Calculated properties

With rev-vdW-DF2//r2SCAN+rVV10, we obtain for the removal of one surface atom as GeCl(g) on Cl/Ge(100), coverage 6.3 Cl nm⁻², adsorbed on the clean p(2×2) buckled-dimer reconstruction (1.28 nm² supercell) (remark: not checked against measurements; an upper bound) a removal energy (at the easiest site found, with any ligands taken from the surface) of 3.93 eV.
With HSE06 on r2SCAN geometries, we obtain for an O atom (bonded to 4 In at 2.12 to 2.30 Å) in amorphous In-Ga-Zn oxide (In:Ga:Zn = 4:1:1) (defect-free, quenched sample 1) (remark: such values missed their lab check; a learned potential made the glass) a quadrupole coupling C_Q of ¹⁷O of 1.55 MHz.
Calculations on titanium-doped tetragonal-phase HfO2 (P42/nmc), doping level 3.12% of cation sites (fully relaxed, single Hf31TiO64 SQS) with r2SCAN+rVV10 (remark: this method missed its lab check) yield an energy relative to the polar Pca21 phase of 72.8 meV per formula unit.
With PBE0-D3(BJ), we obtain for the gas-phase reaction Ti(OiPr)4 + H2S → Ti(OiPr)3(SH) + iPrOH (remark: not checked against measurements) a reaction enthalpy at 298 K of 29.0 kJ/mol and a reaction entropy at 298 K and 1 bar of 40 J/(mol K).
Calculations on S at the coincidence interface of Cu(111) with Al-terminated wurtzite AlN(0001) (substituting on the most compressed Cu site, one solute atom per 0.72 nm², matched at 13:9 surface cells, rotated by 13.9°, AlN strained by -2.2% and -2.2%) with r²SCAN (remark: not checked against measurements; an idealized interface, with no sites tried inside the AlN) yield a segregation energy from a substitutional site in bulk Cu (negative if bound) of -0.10 eV.
With scalar-relativistic LDA, we obtain for an isolated system of one neutral selenium atom and one neutral silver atom (energies in the center-of-mass system, collision at zero impact parameter, lowest state found) (remark: not checked against measurements) a distance of closest approach (at 1 eV) of 1.791 Å, a distance of closest approach (at 3 eV) of 1.716 Å, a distance of closest approach (at 10 eV) of 1.562 Å, a distance of closest approach (at 30 eV) of 1.361 Å, a distance of closest approach (at 100 eV) of 1.115 Å and a distance of closest approach (at 300 eV) of 0.891 Å.
With PBEsol ΔSCF on HSE06 geometries, we obtain for a Zn atom (bonded to 5 O at 1.89 to 2.29 Å; 0.4 Å into the amorphous InGaZn4O7 from the interface) in a stack of a-Al2O3/a-InGaZn4O7 stack (remark: atoms' shifts narrowly missed their lab check; one small model of the interface) a core-level Zn 2p binding-energy shift (relative to the mean line inside the amorphous InGaZn4O7) of 0.36 eV, an initial-state part of the Zn 2p shift (relative to the mean line inside the amorphous InGaZn4O7) of 0.28 eV and a final-state (screening) part of the Zn 2p shift (relative to the mean line inside the amorphous InGaZn4O7) of 0.08 eV.
Calculations on a Ga atom (bonded to 5 O at 1.87 to 2.02 Å) in amorphous Ga2O3 (defect-free, quenched sample 3) with r2SCAN with semicore states (remark: such values missed their lab check; a learned potential made the glass) yield a quadrupole coupling C_Q of ⁷¹Ga of 7.0 MHz.